Within r2SCAN+rVV10, Bi2Sn4Se7 (C2/m) is found to have a crystal density of 6.49 g/cm³, a decomposition energy (negative if stable) of 58 meV per atom, an E_coh of 3.32 eV/atom and a total density of states (TDOS) at EF of 0.06 per eV per atom. Experimentally, Bi2Sn4Se7 (cubic, Fm-3m) has a density of 6.581 g/cm³ (calculated from X-ray cell). Within r²SCAN, YScAl (Cmcm) is found to have a crystal density of 3.70 g/cm³, a decomposition energy (negative if stable) of 38 meV per atom and a total density of states (TDOS) at EF of 0.82 per eV per atom. Within r²SCAN, Y2Se2S (Immm) is found to have a crystal density of 4.37 g/cm³, a decomposition energy (negative if stable) of 29 meV per atom and an E_coh of 5.49 eV/atom. Li2Mn2Si2O7 (Ama2) was studied in r2SCAN+U+rVV10, where its crystal density equals 3.22 g/cm³ and its decomposition energy (negative if stable) equals 97 meV per atom. MgZr2O5 (Cmcm) was studied in r²SCAN, where its crystal density equals 4.42 g/cm³, its decomposition energy (negative if stable) equals 54 meV per atom and its E_coh equals 6.91 eV/atom. Ag3PS4 (Pmn21) was studied in r²SCAN, where its crystal density equals 4.67 g/cm³, its decomposition energy (negative if stable) equals -21 meV per atom and its E_coh equals 3.23 eV/atom. Within r²SCAN, Y2Zr2N3 (R-3m) is found to have a crystal density of 6.19 g/cm³, a decomposition energy (negative if stable) of 97 meV per atom, an E_coh of 6.47 eV/atom and a total density of states (TDOS) at EF of 0.42 per eV per atom. Sc4Ir2Pt (Fd-3m) was studied in r²SCAN, where its crystal density equals 9.35 g/cm³, its decomposition energy (negative if stable) equals 339 meV per atom, its E_coh equals 5.89 eV/atom and its total density of states (TDOS) at EF equals 0.81 per eV per atom. BaAg2SnSe4 (Ama2) was studied in r²SCAN, where its crystal density equals 5.58 g/cm³, its decomposition energy (negative if stable) equals 8 meV per atom and its E_coh equals 3.51 eV/atom. Experiment gives BaAg2SnSe4 (orthorhombic, I222) a density of 5.88 g/cm³ (X-ray density). Within r²SCAN, CaBeTe2 (Fdd2) is found to have a crystal density of 4.47 g/cm³ and an E_coh of 3.64 eV/atom. Within r²SCAN, HfZr5Zn4 (P4/mmm) is found to have a crystal density of 7.70 g/cm³, a decomposition energy (negative if stable) of 19 meV per atom, an E_coh of 4.31 eV/atom and a total density of states (TDOS) at EF of 0.56 per eV per atom. Within r²SCAN, ErRu2IrB2 (Cmmm) is found to have a crystal density of 12.42 g/cm³, a decomposition energy (negative if stable) of 9 meV per atom and a total density of states (TDOS) at EF of 0.51 per eV per atom. Within r²SCAN, CuAsO4 (C2/c) is found to have a crystal density of 4.15 g/cm³, a decomposition energy (negative if stable) of 58 meV per atom and an E_coh of 3.98 eV/atom. Within r²SCAN, NdAlGe (I4_1md) is found to have a crystal density of 6.06 g/cm³, a decomposition energy (negative if stable) of -62 meV per atom and a total density of states (TDOS) at EF of 0.06 per eV per atom. Ca3PbSe4 (R-3m) was studied in r²SCAN, where its crystal density equals 4.94 g/cm³, its decomposition energy (negative if stable) equals 13 meV per atom and its E_coh equals 4.30 eV/atom. BaTi4O9 (Pmmn) was studied in r²SCAN, where its crystal density equals 4.50 g/cm³, its decomposition energy (negative if stable) equals 9 meV per atom and its E_coh equals 6.68 eV/atom. As measured, it has a density of 4.6 g/cm³ (given as specific gravity). Ti3GeN (Cmcm) was studied in r²SCAN, where its crystal density equals 5.72 g/cm³, its decomposition energy (negative if stable) equals -36 meV per atom, its E_coh equals 5.80 eV/atom and its total density of states (TDOS) at EF equals 0.47 per eV per atom. InAl3N4 (Cm) was studied in r²SCAN, where its crystal density equals 4.50 g/cm³, its decomposition energy (negative if stable) equals 85 meV per atom and its E_coh equals 5.20 eV/atom. RbPbAsO4 (P2_1/m) was studied in r2SCAN+rVV10, where its crystal density equals 5.78 g/cm³, its decomposition energy (negative if stable) equals 6 meV per atom and its E_coh equals 4.28 eV/atom. K2Hg3Ge2S8 (C2) was studied in r2SCAN+rVV10, where its crystal density equals 4.68 g/cm³, its decomposition energy (negative if stable) equals -17 meV per atom and its E_coh equals 3.10 eV/atom. Measurements on K2Hg3Ge2S8 (α, orthorhombic, Aea2) find a density of 4.674 g/cm³ (X-ray density). CdSnGeAsP (Pm) was studied in HSE, where its crystal density equals 5.63 g/cm³. zinc blende CaSe was studied in r²SCAN, where its crystal density equals 2.80 g/cm³, its decomposition energy (negative if stable) equals 307 meV per atom and its E_coh equals 4.32 eV/atom. Measurements on CaSe (Fm-3m) find a density of 3.8 g/cm³ and a cohesive energy of 776 kJ/mol (heats of formation). Within r²SCAN, La4In2O (I4/mmm) is found to have a crystal density of 6.27 g/cm³, a decomposition energy (negative if stable) of 82 meV per atom, an E_coh of 4.58 eV/atom and a total density of states (TDOS) at EF of 0.39 per eV per atom. Within r²SCAN, CaScBi (P4/nmm) is found to have a crystal density of 5.65 g/cm³, a decomposition energy (negative if stable) of 39 meV per atom, an E_coh of 3.58 eV/atom and a total density of states (TDOS) at EF of 0.70 per eV per atom.